DFT results

formula  space group  method  width of the hyperbolic region [eV]  average interband ε₂ between 800 and 2500 nm
SnNi₂Pr₂  Immm, No. 71  r2SCAN  0.00  35
AuGaCl5  C2/c  r2SCAN+rVV10  1.52  0.06
BaAgSi  Immm  r2SCAN  0.10  19
Mg6Pd5Pt  Cmmm  r2SCAN  0.00  20
Ba2AgZn6Ga  C2/m  r2SCAN  0.00  44
La2Pd3PtGa2  P3m1  r2SCAN  0.00  32
Sn₄AgPd₃Y₂  P-4m2, No. 115  r2SCAN  0.00  25
AgVZr₂  P4/mmm, No. 123  r2SCAN  0.00  36
GaAu₂Mg₄  R-3m, No. 166  r2SCAN  0.00  53
ZnZrMg₂  Pmmm, No. 47  r2SCAN  0.00  28
In₄ZnMg₄  I4/mmm, No. 139  r2SCAN  0.00  78
Cs2TlAg2Br7  I4/mmm  r2SCAN+rVV10  0.52  5.4
Au₃Sr₂Sb  Fmmm, No. 69  r2SCAN  0.15  21
AgRu₃Y₄  P4/mmm, No. 123  r2SCAN  0.00  28
Ir₂SrGeSi  P4/nmm, No. 129  r2SCAN  0.00  37
Zn₂Ag₂La₃  Immm, No. 71  r2SCAN  0.00  51
SnZnIr₂  I4/mmm, No. 139  r2SCAN  0.00  14
AlY₂  Pnma, No. 62  r2SCAN  0.00  34
CuPtPdHf  I-4m2, No. 119  r2SCAN  0.18  10
Pd₅TiSc₄  P4/mmm, No. 123  r2SCAN  0.00  21
Ta5Ga  Cmmm  r2SCAN  0.00  47
LaIrAl11  C2/m  r2SCAN  0.00  77
InPt₂Ca₂  Immm, No. 71  r2SCAN  0.00  20
AlZr₂Hf₃  Cmmm, No. 65  r2SCAN  0.00  50
MgZr3PdPt2In2  Amm2  r2SCAN  0.32  28
ScNi3CuB  P6/mmm  r2SCAN  0.00  43
Mg3Pt2Zn2  C2/m  r2SCAN  0.00  24
In₂Pd₂HfScLi₂  P-4m2, No. 115  r2SCAN  0.00  4.0
Ga₇Ag₂  P-31m, No. 162  r2SCAN  0.00  78
Mg3Zn4  P63/m  r2SCAN  0.00  90
Pt₂AcLiGe₂  P-3m1, No. 164  r2SCAN  0.00  20
Zn₅YCa₄  P4/mmm, No. 123  r2SCAN  0.00  18